Computed values

## ordered Hf0.5Zr0.5O2 [#7]
RPBE results
remark: doubtful: it includes the strain energy of another functional's geometry
formation energy referenced to the Pca21 phases of HfO2 and ZrO2: -0.021 meV per atom

## ordered Hf0.25Zr0.75O2 [#1]
AM05 results
remark: doubtful: it includes the strain energy of another functional's geometry
formation energy referenced to the Pca21 phases of HfO2 and ZrO2: 0.074 meV per atom